| Formula | System | Method | Remark | Result |
|---|---|---|---|---|
| α-cristobalite SiO2(101) slab bearing 4.9 single silanols (≡Si-OH) per square nanometer of surface | band of the O-H stretch of weakly hydrogen-bonded OH bonded to Si (the lower in wavenumber of 2 such; 4 modes per cell) at the reacting site before the step O-H* + MoOCl4 → O-MoOCl3* + HCl, 1.6 nm² cell | r2SCAN+rVV10 | such values missed their lab check in r2SCAN+rVV10 | harmonic wavenumber (intensity-weighted mean) 3696 cm-1; harmonic wavenumber with D in place of H 2692 cm-1 |
| alpha-GaN | Al-N pair (Al_Ga–N_i), charge +2, C1 symmetry, local vibrational mode: the highest of 8, mainly a stretch of N-N | DFT-r2SCAN | - | harmonic wavenumber 1882 cm-1; harmonic wavenumber (72-site cell, one k-point) 1853 cm-1; harmonic wavenumber (¹⁵N in place of ¹⁴N at the defect's N) 1849 cm-1; harmonic wavenumber (¹⁵N in place of ¹⁴N at an N 1.18 Å from the defect's N) 1852 cm-1 |
| β-phase Si3N4 (0001) surface with areal densities of 6.0 NH2/nm² and 6.0 NH/nm² | band of the antisymmetric deformation of CH3 bonded to N (8 modes per cell) at the reacting site before the step N-Hf(NH2)(NMe2)2* + NH3 → N-Hf(NH2)2(NMe2)* + HNMe2 (earlier: Hf(NMe2)4 binds at N-H and loses NMe2 as HNMe2, then NH3 replaces the grafted group's NMe2 with NH2, releasing HNMe2), 1.5 nm² cell | r2SCAN+rVV10 | such values missed their lab check in r2SCAN+rVV10 | harmonic wavenumber (intensity-weighted mean) 1472 cm-1; harmonic wavenumber with D in place of H 1061 cm-1 |
| (111) surface of silicon covered by hydrogen atoms | band of the Ge-H stretch of GeH bonded to three Si (2 modes per cell) at the reacting site before the step H* + H* → H2(g) (at two neighbouring top atoms (Ge-H and Ge-H)), 1.2 nm² cell | r2SCAN+rVV10 | - | harmonic wavenumber (intensity-weighted mean) 2059 cm-1; anharmonic wavenumber (Morse estimate) 1978 cm-1; harmonic wavenumber with D in place of H 1466 cm-1 |
| hydroxylated α-Al2O3(0001) surface with 15.3 bridging OH groups per nm² | band of the O-H stretch of OH bonded to two Al (the higher in wavenumber of 2 such; 2 modes per cell) at the reacting site before the step O-H* + HfBr4 → O-HfBr3* + HBr, 1.4 nm² cell | DFT-PBEsol | such values missed their lab check in r2SCAN+rVV10 | harmonic wavenumber (intensity-weighted mean) 3757 cm-1 |
| W(110) (clean) | band of the antisymmetric Mo-F stretch of F bonded to Mo and W (mixed with the W-F stretch of F bonded to Mo and W; 2 modes per cell) at the reacting site after the step MoF6 → MoF5* + F*, 1.1 nm² cell | rev-vdW-DF2 | such values missed their lab check in r2SCAN+rVV10; the product may have lower forms | harmonic wavenumber (intensity-weighted mean) 477 cm-1 |
| amorphous InGaZnO4 surface carrying 6.9 × 10¹⁴ OH/cm² | band of the bend of OH bonded to Ga and In (the lower in wavenumber of 2 such; one mode per cell) at the reacting site before the step O-H* + O-SiMe2(NMe2)* → (O)2SiMe2* + HNMe2 (earlier: SiMe2(NMe2)2 binds at O-H and loses NMe2 as HNMe2), 1.2 nm² cell | r2SCAN+rVV10 | such values missed their lab check in r2SCAN+rVV10; one small patch, and a learned potential made the glass | harmonic wavenumber 1004 cm-1 |
| Ru(0001) (clean) | band of the symmetric C-H stretch of CH3 bonded to C (2 modes per cell) at the reacting site after the step SiH3(NiPr2) → SiH3* + NiPr2*, 1.0 nm² cell | DFT-PBEsol | such values missed their lab check in r2SCAN+rVV10; the product may have lower forms | harmonic wavenumber (intensity-weighted mean) 2955 cm-1 |
| hydroxylated (-111) surface of monoclinic HfO2 with 2.3 terminal OH/nm² and 2.3 bridging OH/nm² | band of the C-H stretch of CH3 bonded to Al and Hf (the higher in wavenumber of 2 such; one mode per cell) at the reacting site after the step O-H* + AlMe3 → O-AlMe2* + CH4, 1.3 nm² cell | rev-vdW-DF2 | such values missed their lab check in r2SCAN+rVV10; the product may have lower forms | harmonic wavenumber 2925 cm-1 |
| Mo(110) (clean) | band of the umbrella of CH3 bonded to three Mo (mixed with the antisymmetric deformation of CH3 bonded to three Mo; one mode per cell) at the reacting site after the step InMe3 → InMe2* + Me*, 1.1 nm² cell | rev-vdW-DF2 | such values missed their lab check in r2SCAN+rVV10; the product may have lower forms | harmonic wavenumber 1207 cm-1 |
| wurtzite AlN | B-Ca pair (B_Al–Ca_Al), charge +1, C1 symmetry, local vibrational mode: the highest of 2, mainly a stretch of N-B | RPBE at r2SCAN's lattice | - | harmonic wavenumber 1115 cm-1 |
| bare Si0.75Ge0.25(001)-2×1 | band of the rock of AsH2 bonded to Si (one mode per cell) at the reacting site after the step AsH3(g) → AsH2* + H* (at the two atoms of one dimer (bare Si and bare Si)), 2.4 nm² cell | r2SCAN+rVV10 | the product may have lower forms | harmonic wavenumber 635 cm-1; harmonic wavenumber with D in place of H 466 cm-1 |